Simulation summary

rVV10 gives a neutral molybdenum-on-titanium antisite defect in titanium molybdenum selenide (TiMoSe₄) [Cm, no. 8] (36 atoms per supercell, pure elements as reference) a defect formation energy of 0.9 eV.
r²SCAN gives a (11-20)-oriented surface of Ta₃Ru₄Al intermetallic [R-3m, no. 166] (6.6-Å-thick slab) a work function of 4.7 eV.
PBEsol predicts that a (001)-oriented surface of niobium nickel silicide (NbNiSi) [Pnma, no. 62] (10.5-Å-thick slab) has a surface energy of 3.0 J/m².
r2SCAN+rVV10 predicts that an indium atom occupying a tin lattice site in a sheet of SeSnTe (1 out of 8) has a substitution energy of -0.3 eV.